Simulation summary

Zn2La (Fd-3m) (on the lattice of Zn2Gd) was studied in PBEsol, where its calculated band-gap energy equals 0.00 eV.
BaGeNa2SSe3 (Cmc21) was studied in r2SCAN, where its electron effective mass equals 0.50 mₑ.
Within AM05, LaAg5 (F-43m) is found to have a D(E) averaged from about 0.2 eV below to about 0.2 eV above EF of 0.544 states/eV per atom.
Within PBEsol, Br2Cl2MgNa2 (I4/mmm) is found to have a mh* (harmonic average over directions) of 1.370 mₑ.
MoS2Se2Te2W2 (P3m1) (-1.5% biaxial strain in the (0001) plane) was studied in rev-vdW-DF2, where its threshold energy for strong absorption (10 per micrometer) equals 1.642 eV, its 589 nm reflectivity equals 40.16 %, its n at 589 nm equals 4.274, its imaginary refractive index (589 nm) equals 0.869, its n at 193 nm equals 1.707 and its imaginary refractive index (193 nm) equals 2.144.
GeHfMg2O6 (R3) (R3 order with 23% unlike pairs) was studied in PBEsol, where its atomic volume equals 10.5 A^3/atom.
F6HPd (C2/m) (-0.75% biaxial strain in the (001) plane) was studied in r2SCAN+D3(BJ), where its atomic volume equals 11.4 A^3/atom.
Within PBEsol, AgBa2F2LiTe2 (P-4m2) is found to have a calculated band-gap energy of 2.00 eV.
Within LDA, Ge2SSe2Sn (C2) (C2 order with 56% unlike pairs) is found to have an energy difference ΔE with respect to the Imm2 ordered configuration of -3.713 meV atom⁻¹.
Within PBEsol, GaN5Sc4 (I4/m) is found to have a mh* (harmonic average over directions) of 0.384 mₑ.
AlAsCdTe (R3m) was studied in SevenNet-l3i5 (machine-learned potential), where its formation energy from the elements equals -0.38 eV atom⁻¹.
Within MACE-MPA-0 (machine-learned potential), BeCu2PbSe4 (Ama2) is found to have a Hill shear modulus of 15.75 GPa, a modulus of elasticity (Hill average) of 42.97 GPa, a largest normal-mode wavenumber at the simulation cell's Brillouin-zone center of 443.7 cm-1, an energy difference ΔE with respect to the I-42m ordered configuration of 12.15 meV atom⁻¹, a VRH Poisson's ratio of 0.364 and a polycrystalline longitudinal elastic wave velocity vl of 3.523 km s⁻¹.